According to r²SCAN+rVV10 shifted to the HSE06 gap, C24H35I2NO5 in P1 has a refractive index n at 30° from [010] (λ = 589 nm) of 1.63, a principal refractive index at 589 nm (axis inclined 23° to c) of 1.69 and a refractive index at 589 nm for light polarized at 35° to a of 1.81. According to r²SCAN, Y2Pd3AgGe4 in P-4m2 has a mean net atomic charge of Y from Bader analysis of 1.78 e, a mean net atomic charge of Pd from Bader analysis of -0.88 e, a mean net atomic charge of Ag from Bader analysis of -0.33 e and a mean net atomic charge of Ge from Bader analysis of -0.15 e.